At the rev-vdW-DF2 level, Si2H6(ads) → 2 SiH3(ads) on Ru(0001) with 5.9 preadsorbed Cl atoms per nm² (periodic surface cell of 1.02 square nanometres) (remark: this method missed its lab check on clean surfaces' barriers; the barrier may be too low, as DFT didn't follow the whole path) shows an activation barrier for the back reaction starting from separately adsorbed products of 1.27 eV and a saddle-point energy with respect to the gaseous reactant of -2.35 eV. At the RPBE//rev-vdW-DF2 level, the step CH4* → CH3* + H* on CH3-precovered Al3Sc(111) (Al/Sc termination, 8.6 CH3 nm⁻²) (periodic surface cell of 1.16 square nanometres) shows an activation barrier for the back reaction starting from separately adsorbed products of 1.07 eV, a saddle-point energy with respect to the gaseous reactant of 2.56 eV and an ETS(covered) − ETS(clean), both relative to the gas phase of 0.90 eV. At the rev-vdW-DF2 level, the reaction AlCl* → Al* + Cl* on Al/Rh-terminated RhAl(110) precovered with 4.9 AlCl per nm² (periodic surface cell of 1.01 square nanometres) (remark: this method missed its lab check on clean surfaces' barriers; an adsorbed state may be short-lived; the barrier may be too high, as the path starts above the reactants' lowest state) shows an activation barrier for the back reaction starting from separately adsorbed products of 0.49 eV. According to r2SCAN+rVV10//rev-vdW-DF2, the reaction SiH4* + F* → SiH3* + HF* on Si-terminated tetragonal WSi2(112) precovered with 16.9 F per nm² (periodic surface cell of 1.24 square nanometres) (remark: the same calculation in rev-vdW-DF2 missed its lab check on clean surfaces' barriers; the surface itself rearranges; the layer rearranges into a higher form than its reference, and a lower one may exist; the layer has a lower arrangement that the search missed; may include a further rebuilding of the surface) has an activation barrier for the back reaction starting from separately adsorbed products of 1.23 eV. According to optB88-vdW//rev-vdW-DF2, the elementary step Si2H6* → SiH3SiH2* + H* on RuSi(110) (CsCl structure, Ru/Si termination) precovered with 14.4 Si nm⁻² (periodic surface cell of 0.97 square nanometres) (remark: the same calculation in rev-vdW-DF2 missed its lab check on clean surfaces' barriers; the surface itself rearranges) has an activation barrier for the back reaction starting from separately adsorbed products of 1.31 eV. According to RPBE//rev-vdW-DF2, the reaction Si3H8* → SiH3SiH2* + SiH3* on Si-terminated Mo3Si(110) whose surface already holds 3.0 CO per nm² (periodic surface cell of 1.35 square nanometres) (remark: an adsorbate has partly split) has an activation barrier for the back reaction starting from separately adsorbed products of 1.42 eV. At the r2SCAN+rVV10//rev-vdW-DF2 level, Si3H8* ⟶ SiH3SiH2* + SiH3* on Ni/Si-terminated NiSi(111) with an iPr-amd areal density of 1.3 per nm² (1.54 nm² cell, iPr-amd: N,N'-diisopropylacetamidinate) (remark: the same calculation in rev-vdW-DF2 missed its lab check on clean surfaces' barriers; the layer rearranges into a higher form than its reference, and a lower one may exist) shows an activation barrier for the back reaction starting from separately adsorbed products of 1.99 eV and a saddle-point energy with respect to the gaseous reactant of -0.32 eV. According to rev-vdW-DF2, SiH3CH3* → CH3* + SiH3* on I-precovered, Si-terminated NbSi2(10-12) (5.2 I/nm²) (periodic surface cell of 1.53 square nanometres) (remark: this method missed its lab check on clean surfaces' barriers; the layer rearranges into a higher form than its reference, and a lower one may exist; an adsorbed state may be short-lived; the surface itself rearranges; a lower path, on which other bonds change too, may exist) has an activation barrier for the back reaction starting from separately adsorbed products of 2.47 eV.